First-principles data

Compound  Space group  Case  Functional  Remark  Surface energy per unit area [J/m²]  experiment
orthorhombic TiGd2O5  -  (110) slab  DFT (r2SCAN)  -  1.0  -
Rb5Ge2H4  P-1  (010) surface  DFT (r2SCAN)  -  0.1  -
BF6P  No. 198  (211) slab  r²SCAN+rVV10  -  0.0  -
Pd6NbCa  No. 225  (331) slab  DFT (PBEsol)  -  1.9  -
SnMgAsP  No. 24  (013) slab  r²SCAN+rVV10  -  0.9  -
NbZrMnK5O5F6  No. 113  (111) slab  r²SCAN+U+rVV10  -  0.8  -
Th2BiTe3  No. 115  (211) slab  r²SCAN+rVV10  -  0.6  -
Mg3TeSe2  Cc  (010) surface  r²SCAN+rVV10  -  0.5  -
LaMg5Sb9Se9S11  Cm  (11-1) surface  DFT (r2SCAN)  -  0.2  -
HfTaNi  P4/mbm  (111) surface, no spin  DFT (r2SCAN)  -  2.5  -
NiCoZr2GeSb  No. 160  (01-18) slab, spin-unpolarized  DFT (r2SCAN)  may be polar  2.1  -
ZnCuRb2SiAs3  No. 6  (011) slab  r²SCAN+rVV10  -  0.5  -
YGe2  No. 141  (107) slab  DFT (PBEsol)  -  0.7  -
Hg3Se2S  No. 5  (100) slab  r²SCAN+rVV10  -  0.3  -
InLaSe2  No. 227  (210) slab  r²SCAN+rVV10  perhaps lowered by a distortion  0.5  -
ScPtIn  P-62m  (11-21) surface  DFT (r2SCAN)  -  1.2  -
IrTaSi  No. 216  (110) slab  r²SCAN+rVV10  -  3.0  -
Zr5Si4  No. 92  (221) slab  DFT (r2SCAN)  -  1.9  -
ZrRhBi  F-43m  (100) surface  DFT (r2SCAN)  may be polar  1.7  -
SC16 GaAs  -  (210) slab  r²SCAN+rVV10  -  0.8  GaAs (zinc-blende, F-43m): surface energy 0.86 J/m² ((110) face)
Ti3MgLa2Ba2O12  No. 148  (01-18) slab  DFT (r2SCAN)  -  1.1  -
CdRb2SiTe4  No. 5  (130) slab  r²SCAN+rVV10  -  0.2  -
TlTe3  No. 229  (321) slab  r²SCAN+rVV10  -  0.2  -
Pt3PdS4  No. 84  (121) slab  DFT (r2SCAN)  -  1.0  -